First-principles data

Crystal  Space group  Case  Theory  Remark  Result  observed
B1 lithium chloride  -  at 4.5 GPa  PBE0  -  calculated smallest valence-to-conduction band gap at the same k-point 9.246 eV  LiCl (Fm-3m) at ambient pressure: band gap 9.5 eV (approximate, exciton absorption not clearly separated, optical absorption)
NbSTe  R3m  -  PBE+D3(BJ)  -  mean atomic volume 22.0 Å^3/atom  -
orthorhombic Ag2MnInF7  Imma  -  PBE+U  -  largest local spin magnetic moment μ_spin 4.660 μ_B  -
Cr2OSCl2  Pmm2  on the lattice of Cr2OSBr2  HSEsol  -  largest local spin magnetic moment μ_spin 3.116 μ_B  -
YSc2N3  Immm  at 8 GPa  PET-OMAD-S (machine-learned potential)  without LO-TO splitting  highest phonon wavenumber at q = 0 (without LO–TO splitting) 576 1/cm  -
rhombohedral CuBS2  R3m  -  DFT-PBE  -  density ρ 3.877 g/cc; ⟨d_NN⟩ 1.978 Å; a-axis lattice constant 3.419 Å; cell parameter along the c axis 17.57 Å; ⟨d⟩ from the Cu site to its 4 NNs 2.230 Å  -
zincblende tin carbide  -  -  MS2  -  hole conductivity effective mass (directional harmonic mean) 0.154 mₑ  -
trigonal TiPt4Te6Se4  P3m1  +2.4% biaxial strain in the (0001) plane, other dimensions held  rev-vdW-DF2  -  energy relative to the unstrained structure 14.80 meV per atom; average of the two in-plane principal stresses (tension taken as positive) 3.966 GPa  -
Ge6TeS2Se3  Cm  -  DFT-PBEsol  doubtful: it relaxed to a cell whose proportions differ from the given one's by over 8%  formation energy from the elements -0.21 eV per atom  -
hexagonal GeSb4Te7  P-3m1  -  HSE06@PBE  doubtful: the step to a band edge, which was taken from another method's bands, may not hold here  calculated bandgap energy 0.24 eV  GeSb4Te7 (amorphous): optical gap 0.5 eV (film, optical transmission)
rhombohedral ZrTaCSi  R3m  -  SevenNet-l3i5 (machine-learned potential)  -  Voigt–Reuss–Hill shear modulus 80.62 GPa; VRH-averaged elastic modulus E 209.4 GPa; elastic modulus C11 273.8 GPa; elastic modulus C12 100.8 GPa; elastic modulus C13 134.7 GPa; elastic modulus C33 275.0 GPa  -
trigonal ordered Cd0.5Hg0.5S  P3m1  -  DFT-PBE  -  mean atomic volume 26.5 Å^3/atom  -